Computed values

[PBEsol ΔSCF on r²SCAN+rVV10 geometries] clean (0001) surface of ruthenium, surface Ru atom (bonded to 9 Ru, and to 2 C of the adsorbate; 0.1 Å above the adsorbate-free surface's top heavy atom; one of 2 alike) beside intact adsorbed C2H2, coverage 0.99 per nm²: Ru 3d5/2 binding energy (referenced to the Fermi level, calibrated to one measured line) = 279.87 eV, Ru 3d5/2 CLS relative to the substrate component = -0.13 eV
[PBEsol ΔSCF on r²SCAN+rVV10 geometries] bare RuAl(110), surface Ru atom (bonded to H, 6 Al and 4 Ru, and to C of the adsorbate; 0.1 Å above the adsorbate-free surface's top heavy atom) beside reacted SiHMe3 (split into C2H6Si (on Ru), H (on Ru) and CH3 (on Ru)), coverage 1.00 per nm² (remark: its lab check passed, but had no case like this; its calibration, in a metal, may not carry over; other products may be lower): Ru 3d5/2 binding energy (referenced to the Fermi level, calibrated to one measured line) = 278.81 eV
[PBEsol ΔSCF on r²SCAN+rVV10 geometries] clean (111) surface of platinum, Ru atom (in C5H5Ru; bonded to 5 C, and to 4 Pt of the surface) of the adsorbed product of the step RuCp2 → Ru(C5H5)* + C5H5*, coverage 0.94 per nm² (remark: its lab check passed, but had no case like this; the program warned about the relaxation's electronic state; its calibration, in a metal, may not carry over; the product may have lower forms; less sure for a transition metal in a compound): Ru 3d5/2 binding energy (referenced to the Fermi level, calibrated to one measured line) = 279.65 eV